| crystal | case | theory | remark | isotropic hyperfine coupling constant A_iso of the 75As nucleus with the most spin density, charge state +1 [MHz] |
|---|---|---|---|---|
| As substituting for Ga near the pseudomorphic In0.5Ga0.5As/InP(001) interface | 5.2 Å deep in In0.5Ga0.5As, measured from interface 1, 4-fold coordinated by As | HSE | one site in one model; this method missed its lab check | 251.0 |